Q: What does RPBE//rev-vdW-DF2 give for the CHC adlayer on the Si-terminated Mo5Si3(110) surface (1.01 nm² cell) (remark: not checked against measurements; the surface itself rearranges; at best metastable in rev-vdW-DF2; a forced packing, past saturation)?
A: The ΔEf per adsorbate at 12.9 nm^-2 vs. CH4(g) and H2(g), mean is 4.78 eV.

Q: What does LAK on r²SCAN geometries give for an O atom (bonded to 1 In and 3 Zn; 2.61 Å from the defect) at an O vacancy (charge 0; the missing O was bonded to 1 In, 1 Ga and 2 Zn; nearest metals Ga at 1.6 Å, In at 1.7 Å, Zn at 2.4 Å, Zn at 2.5 Å and Zn at 3.5 Å) in a-InGaZnO (In:Ga:Zn = 4:1:1) (remark: such values missed their lab check; a learned potential made the glass)?
A: The electric quadrupole coupling constant C_Q of the O-17 nucleus is -1.46 MHz.

Task: estimate the rev-vdW-DF2 result for solid Ti(C9H18N2O)2 (C9H18N2O has SMILES CC1(C)C[N-]CCOCC[N-]C1) (molecular crystal, space group P21/c, 4 formula units per primitive cell, hypothetical packing copied from the Zr analogue) (remark: this method missed its lab check on differences between like compounds; this functional's sublimation energies depend on the pseudopotentials).
Answer: static energy of sublimation ΔE_sub, phonons and molecular vibrations excluded 136.0 kJ mol⁻¹, heat of sublimation at 298 K (approximated as static energy − 2RT) 131.1 kJ mol⁻¹, cohesive energy of the crystal relative to unrelaxed molecules 140.6 kJ mol⁻¹ and molecular relaxation energy (gas-phase minimum minus isolated molecule at its crystal geometry) -4.6 kJ mol⁻¹

Q: What does B2GP-PLYP-D3(BJ)//ωB97X-D3(BJ) give for the gas-phase dissociative ionization e⁻ + CuCp(CO) → CuCp + CO⁺ + 2 e⁻ (remark: not checked against measurements)?
A: The Eth (thermochemical, 0 K) is 16.22 eV.

Task: estimate the r²SCAN result for wurtzite AlN doped with 41.7% Sc on the cation sites ((0001) film at +2% biaxial strain, one quasi-random Al28Sc20N48 cell) (remark: the same calculation in r2SCAN+rVV10 missed its lab check; functionals disagree widely).
Answer: squared thickness-mode coupling factor k_t² 41.5 %

Q: What does HSE06 on r²SCAN+rVV10 geometries give for the 180° domain wall on (010) in polar orthorhombic (Pca21) ZrO2 (with the tetragonal pattern reversed and the polar layers in register, which is locally Pbca, strained across the polar axis by 0% along a and +1.5% along b) (remark: not checked against measurements)?
A: The calculated band gap (of a single domain, on the supercell's k-mesh) is 5.52 eV, the calculated band gap (with the walls, on the supercell's k-mesh) is 5.40 eV, the ΔEv (relative to single domain) is -0.01 eV and the conduction band edge relative to a single domain's is -0.13 eV.

Task: estimate the B2GP-PLYP-D3(BJ)//ωB97X-D3(BJ) result for the splitting of a free GaF(OH)2 molecule into neutral Ga(OH)2 and F fragments (remark: not checked against measurements).
Answer: bond dissociation energy at 0 K 5.35 eV

Task: estimate the HSE06 on r²SCAN geometries result for an O atom (bonded to 1 In and 2 Zn at 1.87 to 2.04 Å) in amorphous InGaZnO4 of low density (4.75 g/cm³) (defect-free, quenched sample 5) (remark: such values missed their lab check; a learned potential made the glass).
Answer: electric quadrupole coupling constant C_Q of the O-17 nucleus 5.66 MHz

Task: estimate the rev-vdW-DF2 result for CCHCHCHCC on Mo(321) (remark: this method missed its lab check).
Answer: formation energy relative to CH4(g) and H2(g) 4.39 eV

Q: What does r²SCAN give for migration of the B interstitial in WSi2 in I4/mmm (at the highest saddle for diffusion along [001], B next to 4 Si and 2 W) (remark: rough, from a coarse k-mesh)?
A: The relaxation volume ΔV_rel is 12.1 Å³.

Q: What does r²SCAN+rVV10 give for the etch step (*Si)SiH2Cl → *SiH + SiHCl(g) (SiHCl leaving) on Si(111) with one H on each top Si atom (1.15 nm² cell)?
A: The zero-point vibrational energy correction to the reaction energy, final state the separated products is -0.11 eV.

Task: estimate the PBE0-D3(BJ)/SMD//B3LYP-D4 result for the aqueous cleavage of the Si-Si bond of SiF-Si at a corner of a ten-atom cage cut from silicon and capped with H, as on a (111) face (a cluster model of silicon) by F⁻ (3 further explicit waters, etchant at 1 mol/L, associative path) (remark: this method missed its lab check; no saddle was found, so a constrained structure stands in for it).
Answer: G(TS2) − G(separated reactants) for the Si–Si bond-breaking step at 25 °C 78.6 kJ mol⁻¹ and ΔG(TS3, Si–O formation) vs. separated reactants at 25 °C 86.9 kJ mol⁻¹

Task: estimate the ωB97M-V//ωB97X-D3(BJ) result for the gas-phase reaction Si(CH3)3(OCH3) + Si(OH)3(Si(OH)3) → Si(CH3)3(Si(OH)3) + Si(OH)3(OCH3) (second reactant: a molecular model of an oxygen vacancy, which is an Si-Si bond; surface modeled: silica) (remark: not checked against measurements).
Answer: enthalpy of activation at 298 K (singlet pathway, from separated reactants) 121.7 kJ mol⁻¹

Q: What does r²SCAN give for beta1-NiZn (remark: not checked against measurements)?
A: The combined area of the spin-up and spin-down Fermi surfaces is 31.2 Å⁻², the mean Fermi velocity vF is 8.37 ×10⁵ m/s and the Fermi-level DOS per atom is 0.272 states/(eV atom).

Q: What does PBEsol on HSE06 geometries give for the point defect V(Al) in alpha-Al2O3 in R-3c (charge -1, spin 1, about C1 symmetry, nucleus: Al with 6 O at 1.82 to 1.97 Å, 1.93 Å from the atom with the most spin)?
A: The e²qQ/h of ²⁷Al is 3.24 MHz and the site spin magnetisation (Voronoi-cell integration) is -0.003 electrons.

Task: estimate the r²SCAN+rVV10 on rescaled r²SCAN geometries result for S trapped at a vacancy of Si in TiSi2 in Fddd (remark: not checked against measurements).
Answer: log₁₀(N_vac/N_host) for a trapped S fraction of 0.5 at T = 100 °C -68.9, log₁₀(N_vac/N_host) for a trapped S fraction of 0.5 at T = 400 °C -38.3 and log₁₀(N_vac/N_host) for a trapped S fraction of 0.5 at T = 800 °C -24.1